At the DFT (r2SCAN) level, LiFe₂F₆ (R3, #146) shows a crystallographic density Dx of 3.71 g/cc, an E_hull (compound itself excluded from the hull) of 37 meV atom⁻¹, a cohesive energy (E_coh) of 4.47 eV atom⁻¹ and a total density of states (TDOS) at EF of 0.37 per eV per atom. At the DFT (r2SCAN) level, CsZn₂InTe₄ (P2, #3) shows a crystallographic density Dx of 4.52 g/cc, an E_hull (compound itself excluded from the hull) of 91 meV atom⁻¹ and a cohesive energy (E_coh) of 2.55 eV atom⁻¹.